First-principles data

GaHf3N2 (P63/mmc), Si_Ga center, 25% Si; DFT (r2SCAN); cell length a 3.178 Å; unit cell dimension c 19.17 Å; average distance from the dopant site to its 12 nearest neighbors 2.966 Å; atomic volume change ΔΩ/Ω0 -0.770 %
zircon-type VScO4 (I41/amd), C_O center, 1 in 24; DFT (r2SCAN); cell length a 6.818 Å; unit cell dimension c 6.172 Å; average distance from the dopant site to its nearest neighbor 1.857 Å; atomic volume change ΔΩ/Ω0 1.258 %
ordered W0.5Mo2.5Al (P-4m2); DFT (r2SCAN); cell length a 4.938 Å; unit cell dimension c 4.975 Å
Ni7Co (P-6m2); DFT (r2SCAN); cell length a 4.916 Å; unit cell dimension c 4.034 Å